Simulation summary

rev-vdW-DF2 predicts that the band of the antisymmetric Co-O stretch of O bonded to three Co (2 modes per cell) at the reacting site after the step MoO2Cl2 → MoOCl2* + O* on bare (0001)-oriented Co (0.8 nm² cell) (remark: the product may have lower forms) has a mean length of the stretching bonds of 1.852 Å.